First-principles data

Q: What does r2SCAN ΔSCF on r2SCAN+rVV10 geometries give for a surface Al atom (bonded to 4 O, and to C of the adsorbate; 0.9 Å below the adsorbate-free surface's top heavy atom) beside reacted AlMe3 (split into C2H6Al (on Al and O) and CH3 (on Al)) on clean a-Al2O3 slab (surface coverage 0.90 nm⁻²) (remark: its lab check passed, but had no case like this; one small patch, and a learned potential made the glass; other products may be lower)?
A: The Al 2p3/2 binding energy shift relative to the substrate peak is -0.40 eV, the Al 2p3/2 BE shift from the substrate line (initial-state part only) is -0.38 eV and the Al 2p3/2 final-state shift vs. the substrate line is -0.02 eV.

Task: estimate the r2SCAN ΔSCF on r2SCAN+rVV10 geometries result for a surface Al atom (bonded to 6 Ru and 3 Al, and to S of the adsorbate; 0.1 Å above the adsorbate-free surface's top heavy atom) beside intact adsorbed SOCl2 on bare RuAl(110) surface (surface coverage 1.00 nm⁻²) (remark: its lab check passed, but had no case like this; partly dissociated, with a bond stretched by over 18%; at best metastable, as a reacted form is lower).
Answer: Al 2p3/2 binding energy shift relative to the substrate peak 0.40 eV, Al 2p3/2 BE shift from the substrate line (initial-state part only) 0.63 eV and Al 2p3/2 final-state shift vs. the substrate line -0.23 eV

Q: What does r2SCAN ΔSCF on r2SCAN+rVV10 geometries give for a surface Al atom (bonded to 6 Ni and 2 Al, and to 2 F and N of the adsorbate; 0.4 Å above the adsorbate-free surface's top heavy atom) beside reacted NF3 (split into N (on Al and Ni) and 3 × F (on Al)) on bare NiAl(110) surface (surface coverage 1.08 nm⁻²) (remark: its lab check passed, but had no case like this; other products may be lower)?
A: The Al 2p3/2 binding energy shift relative to the substrate peak is 1.64 eV, the Al 2p3/2 BE shift from the substrate line (initial-state part only) is 1.19 eV and the Al 2p3/2 final-state shift vs. the substrate line is 0.45 eV.